ordered In0.75Al0.25P0.75As0.25 (space group #160) by DFT-r2SCAN → lowest optical-branch frequency at the BZ center (negative for an imaginary mode) 41.33 cm-1
MgTiCuZn (space group #216), P = 10 GPa by DFT-HSE06 → lowest optical-branch frequency at the BZ center (negative for an imaginary mode) 151.2 cm-1
hcp gold (space group #194), uniaxial [11-20] strain of +1%, laterally clamped by DFT-PBEsol → lowest optical-branch frequency at the BZ center (negative for an imaginary mode) 37.44 cm-1
ZrTi2AgN (space group #123), -1% axial strain in the [110] direction by DFT-PBEsol → lowest optical-branch frequency at the BZ center (negative for an imaginary mode) 121.0 cm-1
Ba4AsP11 (space group P1) by DFT-r2SCAN → lowest optical-branch frequency at the BZ center (negative for an imaginary mode) 55.26 cm-1
BaCN2 (barium cyanamide) (space group #166) by DFT-PBEsol → lowest optical-branch frequency at the BZ center (negative for an imaginary mode) 162.6 cm-1
VNi5 (space group C2/m), +1% uniaxial strain along [001] by DFT-PBEsol → lowest optical-branch frequency at the BZ center (negative for an imaginary mode) 183.3 cm-1
HfWO4 (space group I41md) by DFT-r2SCAN → lowest optical-branch frequency at the BZ center (negative for an imaginary mode) 84.58 cm-1
CsYCdCl6 (space group #149) by vdW-DF3-opt2 → lowest optical-branch frequency at the BZ center (negative for an imaginary mode) 28.88 cm-1
Ti3NbCN3 (space group #99) by PET-MAD-S 1.6 (machine-learned potential) → lowest optical-branch frequency at the BZ center (negative for an imaginary mode) 129.5 cm-1
Mo2TaVC4 (space group R-3m) by DFT-PBEsol → lowest optical-branch frequency at the BZ center (negative for an imaginary mode) 73.79 cm-1
BaMgIn3 (space group I-4m2), -0.5% biaxial strain in the (001) plane by SevenNet-0 (machine-learned potential) → lowest optical-branch frequency at the BZ center (negative for an imaginary mode) 26.45 cm-1